DFT results

Mg2TeS (#122)
functional: r2SCAN+rVV10
mass density: 3.16 g/cm3
E_hull (compound itself excluded from the hull): 55 meV per atom
atomization energy per atom: 3.61 eV/atom

Zr2Ge (#140)
functional: r2SCAN+rVV10, at 300 K with vibrations
vibrationally corrected r²SCAN volume at 300 K: 20.01 Å³/atom